Simulation summary

r²SCAN+rVV10 gives the band of the bend of OH bonded to Si (mixed with the Si-O stretch of OH bonded to Si; motion of the slab's own bonds; the lower in wavenumber of 2 such; one mode per cell) at the reacting site before the step O-SiMe3* + Al2Me6 → O-Al2Me5* + SiMe4 (earlier: SiMe3(NMe2) binds at O-H and loses NMe2 as HNMe2) on α-cristobalite SiO2(101) with 4.9 single silanols per nm² (1.6 nm² cell) (remark: such values missed their lab check in r2SCAN+rVV10) a harmonic wavenumber of 886 cm-1.